DFT results

crystal & space group & system & functional & result \\
\hline
trigonal TiSnO3 & P-31c & - & TASK & calculated excess of the least direct gap over the band gap in TASK 0.28 eV \\
orthorhombic GaTeBr & Pnnm & - & HSE06+D3 & magnetic moment 0.00 μB/atom \\
triclinic Cs2TiSnW2O8(AsO4)2 & P1 & - & Boltzmann equation in the hybrid HSE06 & share of the lattice thermal conductivity that is tunnelling between modes at 300 K by the Boltzmann equation in HSE06 55.00 %; ratio of the best direction's lattice thermal conductivity to the worst's at 300 K by the Boltzmann equation in HSE06 2.87; lattice thermal conductivity in its worst direction at 300 K by the Boltzmann equation in HSE06 0.30 W/(m K); mean width of the phonons, as a share of their frequency, at 300 K by the Boltzmann equation in HSE06 7.10 %; mean lattice thermal conductivity in HSE06 at 300 K 0.60 W/(m K) \\
orthorhombic GaCl2F & Immm & - & hybrid DFT (HSE06) & calculated least direct gap 5.22 eV \\
RuB3 & P-6m2 & (10-10) surface & DFT (r2SCAN) & surface energy 2.20 J/m2 \\
tetragonal SrAl2Te4 & I422 & - & r2SCAN+rVV10 & shear modulus 18 GPa; Young's modulus 45 GPa \\
trigonal YGeAsO6 & P312 & - & DFT (r2SCAN) & density 5.45 g/cm³; energy above competing phases 43 meV/atom; cohesive energy 5.41 eV/atom \\
rhombohedral K2Cu3Se2Br & R-3m & - & r2SCAN+rVV10 & density 3.84 g/cm³; energy above competing phases 70 meV/atom; cohesive energy 3.47 eV/atom \\